DFT results

Crystal & Space group & Theory & Electronic density of states near the Fermi level (within about 0.2 eV) [states/eV per atom] \\
\hline
AlHfSi & P3₂12, No. 153 & LDA & 0.803 \\